Simulation summary

When neutral O at an interstitial site in Au2BaMgZn2 in C2/m (24-atom supercell, referenced to the pure elements) is calculated with HSE06 (remark: doubtful: it includes the strain energy of another functional's geometry), the formation energy is -3.1 eV.
We ran mBEEF on CoHfSi2Zr in C2/m and found that its average DOS within approximately ±0.4 eV of the Fermi level is 0.583 states/eV per atom.
When Bi4GaSi3Sn4 in Cm is calculated with PBEsol, the calculated density is 8.271 g/cm^3, the mean NN distance is 2.943 angstrom, the a-axis lattice constant is 10.05 angstrom, the cell parameter along the b axis is 10.09 angstrom, the lattice parameter c is 6.321 angstrom and the conventional unit cell angle β is 113.5 degrees.
When InLiNbRh in F-43m is calculated with SevenNet-l3i5 (machine-learned potential), the B0 is 163 GPa.
We ran rev-vdW-DF2 on a Bi atom occupying a vanadium lattice site in MoSe3TeV in P3m1 (substitution level 1/4) and found that its average DOS within approximately ±0.4 eV of the Fermi level is 0.423 states/eV per atom, its spin polarisation of the electronic states near the Fermi level is 10.75 %, its cell spin magnetic moment is 2.849 Bohr magnetons and its maximum atom-resolved spin moment is 0.988 Bohr magnetons.
When K3NbO9Ta2 in Cmmm is calculated with PBEsol, the calculated widest gap in the density of states around EF is 1.888 eV and the calculated gap between the highest occupied and lowest unoccupied levels is 1.888 eV.
When Fe substituting for V in Nb4VC2N3 in P3m1 (1 in 4) is calculated with r²SCAN, the average DOS within approximately ±0.4 eV of the Fermi level is 0.374 states/eV per atom.
When K3NaAg2SbBi in Pm is calculated with HSEsol (remark: doubtful: it includes the strain energy of another functional's geometry), the ΔE_mix vs. Amm2 Na4Ag2SbBi and Amm2 K4Ag2SbBi is 12.57 meV per atom.
When Al6As3Ga12N13O2 in P3 (widely separated impurity pair) is calculated with HSEsol, the average DOS within approximately ±0.4 eV of the Fermi level is 0.073 states/eV per atom.
We ran MACE-MPA-0 (machine-learned potential) on Al2N6Sc3Y in Cm and found that its formation energy from the elements is -1.6 eV atom⁻¹.
We ran OFR2 on Sr6IrRh in Amm2 and found that its average DOS within approximately ±0.4 eV of the Fermi level is 0.613 states/eV per atom.
When AuInPd2Sn2 in P-3m1 is calculated with PBEsol, the B0 is 83 GPa.
We ran PBEsol on CoFe3Ir4Zr4 in P2/m and found that its magnetization M is 0.5 μB/atom.
We ran PBEsol+D3 on a neutral Sb-on-In antisite defect (next to 1 As, 2 P and 1 Sb) in AsIn8P6Sb in Amm2 (32-atom supercell, referenced to the pure elements) (remark: doubtful: it includes the strain energy of another functional's geometry) and found that its formation energy is 1.8 eV.
We ran TASK on an atomically thin sheet of AlCrSe3 in P21/m (1 layer thick) and found that its magnetization M is 0.6 μB/atom.
We ran HSE06 on BaCu2Sr3 (110) in C2/m (slab thickness = 12.5 Å) and found that its workfunction is 2.5 eV.
When Ag2Au4Li3 in C2/m is calculated with r²SCAN+D4+SOC, the calculated bandgap energy is 0.0 eV.
When AgGd2Zn (110) in P4/mmm (slab thickness = 10.1 Å) is calculated with r²SCAN, the average DOS within approximately ±0.2 eV of the Fermi level is 0.945 states/eV per atom, the spin polarisation of the electronic states near the Fermi level is 24.56 % and the maximum atom-resolved spin moment is 7.431 Bohr magnetons.
We ran LDA on palladium sulfide (11-20) in P63/mmc (slab thickness = 7.2 Å) and found that its workfunction is 5.4 eV.
We ran r²SCAN on neutral H at an interstitial site in AuCo2Te4 in I41/amd (28 atoms/cell) and found that its maximum displacement of a host atom from its unrelaxed position is 0.157 angstrom.
When a thin (010)-oriented layer of Ag5Sn (~9 Å thick ({110} of the parent cubic lattice), outermost Ag replaced by In) is calculated with HISS, the calculated bandgap energy is 0.0 eV.
When BBrCl4La4 (010) in C2/m (slab thickness = 8.2 Å) is calculated with r²SCAN+SOC, the workfunction is 2.2 eV.
We ran WC on PtRu (11-20) in P-6m2 (slab thickness = 4.1 Å) and found that its workfunction is 5.2 eV.
When the (001) surface of K2CdSnS4 in I-42m (13.4 Å film) is calculated with HSE12s, the ionization energy is 6.5 eV.